Computed values

CGeSi6 (R3m, rhombohedral), +2.4% strain applied along the [1-100] axis
functional: GFN1-xTB (tight binding)
near-Fermi-level density of states (DOS, window half-width ≈ 0.2 eV): 0.103 states/eV per atom
strain energy per atom: 2.617 meV/atom
applied uniaxial stress (σ > 0 for tension): 1.619 GPa